r²SCAN predicts that Sb at the Cu(111)/Ta<sub>2</sub>N(0001) coincidence interface (trigonal Ta<sub>2</sub>N, Ta-terminated) (substituting on the most open Cu site, one solute atom per 0.72 nm², matched at 13:9 surface cells, rotated by 13.9°, Ta<sub>2</sub>N strained by -1.2% and -1.2%) (remark: not checked against measurements; an idealized interface, with no sites tried inside the Ta2N) has a segregation energy from a substitutional site in bulk Cu (negative if bound) of -0.08 eV.
r²SCAN predicts that the recoil ejection of H from the surface of initially bare Si(100), with buckled dimers (p(2×2)), then modified (added H: 5.1 per nm²) (kick along the outward normal to the H atom, which has 1 H-Si bond to the surface and is outermost, 1.18 nm² cell at 0 K) has a length of its H-Si bond to the surface (before the kick) of 1.49 Å and a Bader charge of the kicked H (before the kick) of -0.61 e.
r²SCAN+rVV10 predicts that a regular Si-O bond adjacent to the HfO<sub>2</sub>/Si(001) interface (0.4 Å into the Si from interface 1, the upper (001) face of Si against HfO2, total charge 0, reaction: among the atoms of Si-O + HF, a step that breaks Si-O, Hf-O, O-Hf, O-H, Hf-F, Hf-O, O-Hf, Hf-O and Hf-F and forms Si-F, O-H, O-Hf, O-Hf, Hf-O, Hf-O and O-Hf) (remark: one path at one site in one model; a more direct path may be much lower; may include a change elsewhere in the stack; not checked against measurements) has an energy of the transition state relative to the neutral site alone and HF in the gas of 1.49 eV.
rev-vdW-DF2 predicts that HCOOH adsorbed on Ru(0001) precovered with 2.9 tmm per nm² (1.02 nm² cell, tmm: trimethylenemethane) has a shortest bond from adsorbate O to surface Ru of 2.09 Å, a shortest bond from adsorbate C to surface Ru of 2.14 Å, a longest O-C bond length within the adsorbate of 1.51 Å, a C-H bond length within the adsorbate of 1.11 Å and a O-H bond length within the adsorbate of 0.98 Å.
LAK on r²SCAN geometries gives heavily carbon-doped InN (P63mc, 6.25% of the indium replaced, 2.0×10²¹ dopant atoms/cm³) (periodic array of neutral dopants, undoped r2SCAN lattice, site symmetry m, no SOC) (remark: not checked against measurements; the host is distorted throughout the cell; one dopant per cell can't show mixed charge states) a number of free electrons per dopant of 1.
HISS gives host Si-O bond close to the interface of an amorphous Al<sub>2</sub>O<sub>3</sub> film on amorphous SiO<sub>2</sub> (0.4 Å into the amorphous Al2O3 from interface 1, total charge 0, reaction: Si-O + HF → Si-F + H-O) (remark: one path at one site in one model; an end point may not be fully relaxed; the path dips below its start; not checked against measurements) an energy of the initial state relative to the neutral site alone and HF in the gas of -0.22 eV.
HSE06 at r²SCAN's lattice gives B on the Mg site paired with a Mg monovacancy (B<sub>Mg</sub>–V<sub>Mg</sub>) in MgO in Fm-3m (charge -1, Cs symmetry, local vibrational mode: the 3rd highest of 4, mainly a stretch of O-B) (remark: its lab check passed, but had no case like this) a harmonic wavenumber of 850 cm-1.
HSE06+rVV10 on r²SCAN+rVV10 geometries gives single Zr atom on free-standing monolayer 1H-MoTe<sub>2</sub> with one Te of the top layer substituted by O (remark: not checked against measurements; a trap on the path costs more to leave; from below, a trap on the path costs more to leave; assumes that the spin changes freely) a barrier to pass through the sheet from where it lands (from above) of 2.47 eV and a barrier to pass through the sheet from where it lands (from below) of 0.40 eV.